Calculated properties

According to r²SCAN, Hf2NiCu3Ga2 (P3m1) has a DOS near EF (about ±0.4 eV) of 0.408 states/eV per atom.
According to mTASK, a niobium atom occupying a silver lattice site (NbAg) in delafossite silver indium oxide (R-3m) (site fraction 1/7) (remark: doubtful: the moment doesn't fit the electron count, so bands are partly filled on this k-mesh) has a total spin magnetic moment of the cell of 2.889 μ_B and a largest local spin magnetic moment μ_spin of 1.761 μ_B.
At the HSE06 level, an arsenic atom occupying a sulfur lattice site (AsS) (next to 1 Ca and 5 Sr) in Sr3CaS4 (Cmmm) (site fraction 1/16) shows a length of lattice vector a of 8.502 Å, a b-axis length of 11.96 Å, a c-axis length of 4.204 Å, an average bond length at the dopant site (6 nearest neighbors) of 3.063 Å and a change in cell volume per atom of 1.175 %.
According to LAK, TiMoS4 (P-6m2) has a DOS near EF (about ±0.4 eV) of 0.265 states/eV per atom.
At the HSE06 level, a neutral boron interstitial defect (B_i) in Ag2Zn3Al2 (C2/m) (supercell of 28 atoms) shows a DOS near EF (about ±0.4 eV) of 0.266 states/eV per atom.
At the r²SCAN+D3(BJ)-ATM level, MoZn3 (P63/mmc) shows a V/N of 13.9 Å³ per atom.
According to HISS, a TiVO4(010) slab (P21/m) (t_film = 9.2 Å) has a total magnetic moment per atom of 0.17 μB per atom.
According to r²SCAN, a (110) thin film of ZrTaRu (approx. thickness 11 Å, Co instead of the outermost Ru) has an electron work function of 3.91 eV.
At the GAM level, a neutral hydrogen interstitial defect (H_i) in NaFeS2O8 (C2/m) (supercell of 36 atoms) (remark: not the ground state) shows a total spin magnetic moment of the cell of 14 μ_B and a largest local spin magnetic moment μ_spin of 3.971 μ_B.
According to PBEsol, the (110) surface of MnRhCoGa (F-43m) (4.1 Å film) has an average nearest-neighbor distance of 2.443 Å, a height difference between the highest and lowest nuclei in the film of 2.314 Å and a minimum distance between any two atoms of 2.413 Å.
According to HSEsol, a sheet of Bi2SbGaTe6 has a theoretical energy separation between the highest filled and lowest empty states of 0.588 eV.
At the v2-sregTM level, a neutral O vacancy in HfZrO (P3m1) (27-atom cell) shows a DOS near EF (about ±0.4 eV) of 0.376 states/eV per atom.
At the PET-OMat-S+D3(BJ) (machine-learned potential) level, a neutral aluminum-site vacancy (VAl) in In3AlSb4 (Pm) (32 atoms per supercell, pure elements as reference) shows a formation energy E_f of 1.89 eV.
At the r²SCAN level, a CaPdNiAl5(010) slab (Imm2) (t_film = 10.9 Å) shows an average nearest-neighbor distance of 2.499 Å, a height difference between the highest and lowest nuclei in the film of 9.918 Å and a minimum distance between any two atoms of 2.272 Å.
According to r²SCAN, Y2Au2Si3 (P21/m) has a DOS near EF (about ±0.4 eV) of 0.268 states/eV per atom.
At the TM level, an oxygen atom occupying a nitrogen lattice site (ON) in Y2ScAlN4 (I-4) (6.25% O substitution) (remark: doubtful) shows a total spin magnetic moment of the cell of 0.366 μ_B and a largest local spin magnetic moment μ_spin of 0.031 μ_B.
At the HSE06 level, a BaSr2Ga2Si2(010) slab (Immm) (t_film = 12.1 Å) shows an electron work function of 3.35 eV.
According to PBEsol, LiCd2GaSe4 (I-42m) has an electron effective mass m* of 0.13 m₀.
According to evGW0@r²SCAN, a neutral platinum antisite on the selenium site (PtSe) in HfPtS2Se2 (P-3m1) (supercell of 24 atoms) has a theoretical width of the largest electronic gap close to EF of 1.002 eV and a theoretical energy separation between the highest filled and lowest empty states of 1.002 eV.
According to r²SCAN, a neutral hafnium antisite on the titanium site (HfTi) in HfTi2Si2 (P4/mbm) (supercell of 30 atoms) has a mean outward relaxation of the nearest neighbours around the defect of 0.045 Å and a largest displacement of a host atom of 0.064 Å.
Measurements on Cu2HgSnSe4 (I-42m) find a = 5.829, c = 11.418 Å (tetragonal, XRD). At the r²SCAN level, stannite Cu2HgSnSe4 shows a length of lattice vector a of 5.870 Å and a c-axis length of 11.47 Å.
Experiment gives MnPt3 (Pm-3m) an ordered moment of 3.6 μB (Cu3Au type, for Mn, 77 K, neutron diffraction and magnetization). According to optB88-vdW, L12 MnPt3 has a DOS near EF (about ±0.4 eV) of 0.866 states/eV per atom, a spin polarisation in the vicinity of the Fermi level of 35.83 % and a largest local spin magnetic moment μ_spin of 3.683 μ_B.
According to PET-MAD-S 1.6 (machine-learned potential), TaW3Mo8 (Immm) has a V/N of 16.0 Å³ per atom.
At the mBJ level, a ruthenium atom occupying a gallium lattice site (RuGa) in delafossite copper(I) gallium oxide (R-3m) (14.3% Ru substitution) shows a total spin magnetic moment of the cell of 1 μ_B and a largest local spin magnetic moment μ_spin of 0.829 μ_B.
According to r²SCAN+rVV10, a Co6GaAl5(010) slab (Cmmm) (t_film = 18.0 Å) has a surface energy of 2.64 J/m2.
At the PBEsol level, a zirconium atom occupying a hafnium lattice site (ZrHf) in Hf2Zn (I4/mmm) (site fraction 1/18) shows a substitutional energy of 0.01 eV.
At the WC level, a tin atom occupying an antimony lattice site (SnSb) (site 3 of 3) in GaBPSb (Cm) (site fraction 1/6) shows a DOS near EF (about ±0.4 eV) of 0.105 states/eV per atom.
At the r²SCAN level, a tungsten atom occupying a tantalum lattice site (WTa) in Ta2GaC MAX phase (P63/mmc) (site fraction 1/16) shows a substitutional energy of 1.30 eV.
At the AM05 level, Pd7WAl16 (P4/mmm) (long dopant–dopant distance) shows a DOS near EF (about ±0.4 eV) of 0.406 states/eV per atom.
According to r²SCAN, an antimony atom occupying a tellurium lattice site (SbTe) (next to 4 Cd) in PbCd3Se2Te2 (Cm) (site fraction 1/8) has a substitutional energy of 1.60 eV.
At the PBEsol level, a NbWMo2C2(001) slab (P21) (t_film = 12.1 Å) shows a surface energy of 3.54 J/m2.
At the rVV10 level, a neutral selenium antisite on the sulfur site (SeS) (next to 2 Mo and 1 W) in WMo3S2Se6 (Pm) (supercell of 24 atoms) shows a theoretical width of the largest electronic gap close to EF of 0.781 eV and a theoretical energy separation between the highest filled and lowest empty states of 0.781 eV.